Calculations on Zr2NiSi2 [Immm] with MS1 yield a near-Fermi-level density of states (DOS, window half-width ≈ 0.2 eV) of 0.648 states/eV per atom.